Calculations on P on Ge's site next to S on Ge's site in diamond-cubic Ge [Fd-3m] (at the measured lattice, charge +1) with r2SCAN meta-GGA (remark: such values missed their lab check; one k-point can split like atoms by about 0.3 eV) yield a Ge 2p XPS binding energy shift from the pristine host (initial-state approximation, one atom 3.0 Å away from the defect center) of 0.80 eV, an initial-state Ge 2p BE shift vs. the perfect crystal (avg. of 2 atoms, 3.1 Å from defect center) of 0.81 eV, an initial-state Ge 2p BE shift vs. the perfect crystal (avg. of 3 atoms, 3.2 Å from defect center) of 0.30 eV, an initial-state Ge 2p BE shift vs. the perfect crystal (avg. of 4 atoms, 4.1 Å from defect center) of 0.31 eV, an initial-state Ge 2p BE shift vs. the perfect crystal (avg. of 5 atoms, 4.2 Å from defect center) of 0.23 eV and an initial-state Ge 2p BE shift vs. the perfect crystal (avg. of 3 atoms, 5.0 Å from defect center) of 0.15 eV.